Computed values

Formula  Symmetry  System  measured  Method  Remark  Calculated band gap [eV]
MoCrSe6  Pm, No. 6  -  -  PBE+D3(BJ)  -  0.0
Hf2TiS6  P-3m1, No. 164  -  -  HSE06  -  1.2
GeSe2  I-42d, No. 122  -  GeSe2 (amorphous): optical gap = 2.18 eV (298 K, Tauc gap)  HSE06  -  2.5
HfSSe  P3m1, No. 156  (0001) in-plane biaxial strain of -3.6%, no out-of-plane cell relaxation  -  HSE06  doubtful: the step to a band edge, which was taken from another method's bands, may not hold here  0.6
Li2TaNbO6  R-3, No. 148  P = 7.5 GPa  -  PBEsol  -  2.9
YNbCoAu  Amm2, No. 38  -  -  rSCAN  -  0.0
ordered W0.5Mo0.5N  P-3m1, No. 164  +3% axial strain along [1-100] at fixed cross-section  -  PBE  -  0.0
MgCuO2  P2_1/m, No. 11  -  -  SCAN  -  0.0
cristobalite-type BAsO4  -  -  -  HSE06@PBE  -  6.5
Ti2CO2  I-4m2  -  -  B3LYP  -  2.5
WTaS4  P2/m  -  -  r2SCAN+rVV10  -  0.0
SnSi2  Cm, No. 8  uniaxial strain ε = +2.4% along [100]  -  WC  -  0.0
TiWO5  Pmn2_1, No. 31  -  -  PBE  -  1.2
beta-TaNO  P2_1/c, No. 14  -  band gap = 2.4 eV (powder, metal-loaded photocatalyst)  PBEsol  -  1.9
ScInAlN3  P4mm, No. 99  -  -  PBE0  doubtful: the step to a band edge, which was taken from another method's bands, may not hold here  1.5
Hf2ZrTiO8  C222, No. 21  biaxial ε_∥ = +0.5%, (001) plane  -  PBE  -  3.0
MgY4P4O  P-43m  -  -  LDA  -  0.0
Ge2SeTe  Cm  +1.2% shear strain between [100] and [010]  -  PBEsol+SOC  doubtful: a label or description may not fit the structure that was computed  0.3
HfPtS2Se2  P3m1, No. 156  uniaxial strain ε = +1% along [1-100]  -  LDA  -  0.4
Ag3Ni2In  P-6m2  +2% biaxial strain in the (0001) plane  -  r²SCAN  -  0.0
Ga-II  I-43d, No. 220  uniaxial strain ε = -0.8% along [111]  unstrained Ga (phase not stated): band gap = 0 eV (a metal, no gap)  r²SCAN  -  0.0
HgMgSeTe  R3m, No. 160  -  -  PBEsol  doubtful: the gap is so narrow that the bands may be crossed or inverted  0.1
Cu2InAlO4  P-3m1, No. 164  (0001) in-plane biaxial strain of +1.6%, no out-of-plane cell relaxation  -  HSE03  -  1.8
Pb2SbVO6  Pmm2, No. 25  uniaxial strain ε = +1% along [010]  -  PBEsol  -  0.0